Simulation summary

r²SCAN gives monetite (dicalcium phosphate) (P1) a nearest-neighbour H–O distance of 1.01 angstrom, a nearest-neighbour P–O distance of 1.51 angstrom and a nearest-neighbour Ca–O distance of 2.27 angstrom.

r²SCAN predicts that Ta₅N₆ (P6₃/mcm) has an average Ta vibrational frequency ωav of 161 cm-1 and an average N vibrational frequency ωav of 558 cm-1.

r²SCAN+rVV10 and r²SCAN predicts that Cs₂Te₅ (Cmcm) has an electron polaron coupling constant α of 1.29, a polaron binding energy E_pol (electron) of 18 meV, a dimensionless Fröhlich hole–phonon coupling constant of 1.02, a hole polaron binding energy of 13 meV, a polaron mass for holes of 0.59 m₀ and a mean longitudinal optical phonon energy of 13 meV.

r²SCAN+U predicts that CoCrO4 (Cmcm) has a % change in a per 1% change in cell volume of 0.07, an axial strain εb (%) at a volume strain of 1% of 0.42 and a percent c-axis strain at 1% volumetric strain of 0.51.

HSE06+SOC gives electrons in PdGeSeS2 (C2/m) a S (300 K, doping 1e+18 cm⁻³) of -477 μV/K, a S (300 K, doping 1e+19 cm⁻³) of -282 μV/K, a S (300 K, doping 1e+20 cm⁻³) of -117 μV/K and a S (300 K, doping 1e+21 cm⁻³) of -50 μV/K.

r²SCAN predicts that langasite-type Ba₃Zn₃(TeO₆)(PO₄)₂ has an electron polaron coupling constant α of 3.24, a polaron binding energy E_pol (electron) of 145 meV, an electron polaron effective mass of 1.0 m₀, a dimensionless Fröhlich hole–phonon coupling constant of 9.63 and a mean longitudinal optical phonon energy of 43 meV.

HSE06+SOC gives p-type conduction in BiSnBS₄ (P2₁) a S (900 K, doping 1e+18 cm⁻³) of 679 μV/K, a S (900 K, doping 1e+19 cm⁻³) of 480 μV/K, a S (900 K, doping 1e+20 cm⁻³) of 283 μV/K and a S (900 K, doping 1e+21 cm⁻³) of 97 μV/K.

r²SCAN+rVV10 gives AuAlSe₂ (Ibam) a volume of 24.0 Å3/atom.